| crystal | method | TS Mo···N distance (bond cleavage) [Å] | ν‡ (magnitude of the imaginary frequency, fixed slab) [cm⁻¹] | net charge on the adsorbate at the saddle point (Bader partitioning) [e] | ΔE_ZPE‡ for the forward reaction [eV] |
|---|---|---|---|---|---|
| reaction Mo((CH3)3CN)2(CH3NCH2)(N(CH3)2)* → Mo((CH3)3CN)2(N(CH3)2)* + CH3NCH2* on Mo(321) | rev-vdW-DF2 | 2.81 | 102 | -1.96 | -0.01 |